| crystal | space group | theory | E$_{f}$ [eV atom⁻¹] |
|---|---|---|---|
| intermetallic TaMo | P2$_{1}$/m | r²SCAN | -0.19 |